r2SCAN on HSE06 geometries predicts that Mn on Hf's site in HfZrO4 [Pc] (polar orthorhombic phase, Hf and Zr in alternate (001) planes, charge -2, spin 5/2, about C1 symmetry, nucleus: Hf with 7 O at 2.05 to 2.28 Å, 3.69 Å from the atom with the most spin) (remark: hardly checked against measurements for such a metal; the isotropic part lacks core polarization) has an isotropic component of the ¹⁷⁷Hf hyperfine tensor of 0.66 MHz and a ¹⁷⁷Hf anisotropic hyperfine parameter b (A∥ = a + 2b) of 0.09 MHz.
DD-PBE0 on HSE06 geometries gives an yttrium–yttrium defect pair (Y_Hf–Y_Hf) in monoclinic hafnium oxide [P2₁/c, #14] (charge -1, spin 1/2, about C1 symmetry, nucleus: Hf with 7 O at 2.05 to 2.21 Å, 2.09 Å from the atom with the most spin) (remark: a lower, rearranged state exists; the isotropic part lacks core polarization) an isotropic component of the ¹⁷⁷Hf hyperfine tensor of -21.4 MHz and a ¹⁷⁷Hf anisotropic hyperfine parameter b (A∥ = a + 2b) of -0.77 MHz.
DD-PBE0 on HSE06 geometries predicts that a hafnium–copper defect pair (Hf_Si–Cuᵢ) in alpha-quartz silica (charge +2, spin 1/2, about C1 symmetry, nucleus: Hf with 4 O at 1.88 to 2.02 Å, part of the defect, 2.97 Å from the atom with the most spin) (remark: hardly checked against measurements for such a metal; the isotropic part lacks core polarization) has an isotropic component of the ¹⁷⁷Hf hyperfine tensor of -5.33 MHz and a ¹⁷⁷Hf anisotropic hyperfine parameter b (A∥ = a + 2b) of 0.26 MHz.
r2SCAN on HSE06 geometries gives a fluorine–phosphorus defect pair (F_O–P_Si) in hafnium silicate (HfSiO₄) [I4₁/amd, #141] (charge -1, spin 1/2, about C1 symmetry, nucleus: Hf with 8 O at 2.04 to 2.29 Å, 3.46 Å from the atom with the most spin) (remark: this charge is never the stable one; the isotropic part lacks core polarization) an isotropic component of the ¹⁷⁷Hf hyperfine tensor of -5.67 MHz and a ¹⁷⁷Hf anisotropic hyperfine parameter b (A∥ = a + 2b) of -0.19 MHz.
HSE gives a carbon–hafnium defect pair (C_N–Hf_Al) in wurtzite aluminum nitride [P6₃mc, #186] (charge +1, spin 1/2, about C3v symmetry, nucleus: Hf with 3 N at 2.02 to 2.03 Å and 1 C at 2.09 Å, part of the defect, 2.09 Å from the atom with the most spin) (remark: the isotropic part lacks core polarization) an isotropic component of the ¹⁷⁷Hf hyperfine tensor of 367 MHz and a ¹⁷⁷Hf anisotropic hyperfine parameter b (A∥ = a + 2b) of 22.9 MHz.